Calculated properties

a free-standing (100) film of 6 cation layers cut from antipolar orthorhombic (Pbca) Hf0.5Zr0.5O2 (indexed on a 10.0 × 5.2 × 5.1 Å cell, Hf and Zr in alternate planes, with 1 × (O replaced by 2 F) on each face per 27 Å² cell) was studied in r2SCAN+rVV10 (remark: not checked against measurements), where its average bond distance of surface fluorine coordinated by 1 cation equals 1.91 Å, its avg. Bader charge of surface F (1-fold cation-coordinated) equals -0.69 e, its mean cation–F bond length for 2-coordinate F at the surface equals 2.10 Å, its average Bader charge on surface F atoms bonded to 2 cations equals -0.74 e, its mean cation–O bond length for 2-coordinate O at the surface equals 1.97 Å and its average Bader charge on surface O atoms bonded to 2 cations equals -1.19 e.
Within r2SCAN+rVV10, a substrate-free ZrO$_{2}$ film with a thickness of 8 cation layers, cut parallel to the (011) plane of the polar Pca21 crystal ([001] polar axis, 1×2 in-plane cell, 3 F⁻ per 76 Å² cell added to the positive side, each paired with one F replacing O on the negative side) (remark: not checked against measurements; it may have no barrier to the lower form; only metastable) is found to have a mean bond length of F bound to 1 cation (at the polarization's negative face) of 1.92 Å, a mean Bader charge of F bound to 1 cation (at the polarization's negative face) of -0.70 e, a ⟨M–F⟩ bond length of 2-coordinated F at the negative polar (P⁻) termination of 2.20 Å, a mean net atomic charge from Bader analysis for fluorine bonded to 2 cations on the face at the negative end of the polarisation of -0.78 e, a ⟨M–O⟩ bond length of 2-coordinated O at the negative polar (P⁻) termination of 2.03 Å and a mean net atomic charge from Bader analysis for oxygen bonded to 2 cations on the face at the negative end of the polarisation of -1.32 e.
Within r2SCAN+rVV10, an m-HfO$_{2}$ (111) slab in vacuum (P21/c, 5 cation layers) (O → 2 F substitution, 1 per 49 Å² on each side) (remark: not checked against measurements) is found to have an average bond distance of surface fluorine coordinated by 1 cation of 1.92 Å, an avg. Bader charge of surface F (1-fold cation-coordinated) of -0.70 e, a mean cation–F bond length for 2-coordinate F at the surface of 2.13 Å, an average Bader charge on surface F atoms bonded to 2 cations of -0.76 e, a mean cation–O bond length for 2-coordinate O at the surface of 1.99 Å and an average Bader charge on surface O atoms bonded to 2 cations of -1.24 e.